Computed values

- SiO2(101) (α-cristobalite, 4.9 single silanols/nm²), band of the Si-O stretch of OH bonded to La and Si (2 modes per cell) at the reacting site before the step La-O-H* + Hf(NMe2)4 → La-O-Hf(NMe2)3* + HNMe2 (earlier: LaCp3 binds at O-H and loses Cp as CpH, then H2O replaces the grafted group's Cp with OH, releasing CpH (twice)), computational cell 1.6 nm² in area: rev-vdW-DF2 (remark: not checked against measurements; other bonds also changed, which the equation doesn't show) infrared intensity (per cell, field normal to the surface) 83 km/mol
- clean Si(001)-2×1, band of the wag of GeH2 bonded to two Ge (one mode per cell) at the reacting site after the step Ge2H6(g) → Ge2H5* + H* (at neighbouring atoms of two dimers in one row (bare Si and bare Ge)), 2.4 nm² cell: rev-vdW-DF2 (remark: not checked against measurements; the product may have lower forms) infrared intensity (per cell, field normal to the surface) 42 km/mol